First-principles data

KGdCu2P2 (P-3m1) | r²SCAN (remark: the magnetic order is undecided) | site magnetic moment (max.): 7.03 μ_B | saturation magnetization: 0.68 T | absolute spin polarisation at the Fermi level: 61 % | energy of the lowest non-ferromagnetic order relative to the ferromagnetic state: 0.0 meV per magnetic atom
MoZn8Te7O32(11-1) slab (C2) | r²SCAN (remark: may be polar) | E_surf: 0.90 J/m²
La11Y12SbO48 (Cm) | r²SCAN | formation energy per atom: -3.06 eV/atom
lanthanum manganese oxide La5Mn5O16 (P1), (101) facet | r²SCAN | E_surf: 1.26 J/m²
Ho4PdGa12 (Im-3m) | r²SCAN | V/N: 18.3 Å³ per atom
iron diboride (Pnma) | r²SCAN | formation energy per atom: -0.14 eV/atom
CuIn5Te8 (C2), (121) surface, slab: large | the study of adsorption in HSE06 (starting from r2SCAN's structures) | CO adsorption energy (HSE06): -0.59 eV
Fe3Ge2 (R-3m), (10-11) surface | r²SCAN | E_surf: 1.41 J/m²
Ag3BiTe4 (P-1) | r2SCANh | formation energy per atom: -0.12 eV/atom
Ag5SiO4(110) slab (Pnnm) | r²SCAN | ionization energy: 5.73 eV
GeNbTe6 (C2/m) | r2SCAN+rVV10 | elongation ratio of the Wulff shape: 1.33 | equilibrium crystal shape (ECS) flatness: 1.732 | surface area fraction of the dominant form on the equilibrium crystal shape: 29 % | ⟨γ⟩_Wulff: 0.29 J/m² | E_form (5 nm NP): -0.155 eV/atom | Wulff shape sphericity Ψ: 0.83
intermetallic Ta2NbPt3(100) slab (Pmma) | r²SCAN (remark: on the NbPt side of (100), with the saddle 0.81 eV below the gas) | ΔE‡_diss from H2O(g) (r²SCAN): 0.00 eV